First-principles data

HfCo6Si4 (space group P-6m2); DFT (r2SCAN); electronic density of states N(E$_{F}$) with SO coupling 0.39 per eV per atom; E$_{coh}$ (SOC) 5.27 eV per atom
Lu$_{2}$Os$_{2}$Si$_{2}$C (space group C2/m); DFT (r2SCAN); electronic density of states N(E$_{F}$) with SO coupling 0.25 per eV per atom; E$_{coh}$ (SOC) 6.59 eV per atom
Sr$_{3}$Ag$_{2}$Sn$_{3}$ (space group Cmcm); DFT (r2SCAN); electronic density of states N(E$_{F}$) with SO coupling 0.44 per eV per atom
MnPd$_{6}$Au$_{2}$ (space group P$\bar{1}$); DFT (r2SCAN); electronic density of states N(E$_{F}$) with SO coupling 0.63 per eV per atom
ScAgAu$_{4}$ (space group C2/m); DFT (r2SCAN); electronic density of states N(E$_{F}$) with SO coupling 0.41 per eV per atom
CuSn (space group Pnma); DFT (r2SCAN); electronic density of states N(E$_{F}$) with SO coupling 0.30 per eV per atom
Ba3Mg2Bi2Sb2 (space group C2/m); r2SCAN+rVV10; electronic density of states N(E$_{F}$) with SO coupling 0.15 per eV per atom
Pd$_{2}$SnSe$_{3}$ (space group P$\bar{3}$m1); DFT (r2SCAN); electronic density of states N(E$_{F}$) with SO coupling 0.73 per eV per atom
NdOs2Si2 (space group I4/mmm); DFT (r2SCAN); electronic density of states N(E$_{F}$) with SO coupling 0.48 per eV per atom
La$_{6}$Ir$_{3}$Au (space group P2$_{1}$/m); DFT (r2SCAN); electronic density of states N(E$_{F}$) with SO coupling 0.60 per eV per atom
Hf$_{3}$CoRu$_{2}$ (space group P4/mmm); DFT (r2SCAN); electronic density of states N(E$_{F}$) with SO coupling 0.38 per eV per atom; E$_{coh}$ (SOC) 6.52 eV per atom
MnFe$_{4}$IrSi$_{2}$ (space group P$\bar{4}$m2); DFT (r2SCAN); electronic density of states N(E$_{F}$) with SO coupling 0.47 per eV per atom; E$_{coh}$ (SOC) 4.94 eV per atom